Computed values

| Crystal | Symmetry | Theory | Volume per atom [Å^3/atom] |
|---|---|---|---|
| Li4Pd3AuPb4 | C222 | PBEsol | 20 |
| Li2AgF3 | P-3m1 | PET-MAD-S 1.6 (machine-learned potential) | 10 |